Computed values

compound & space group & case & method & distance between the film's outermost nuclei other than H [Å] & shortest distance between two atoms other than H [Å] \\
\hline
2H-SiC & P63mc & (10-10) surface, 16.0 Å film, hydrogen-capped & r²SCAN & 14.15 & 1.869 \\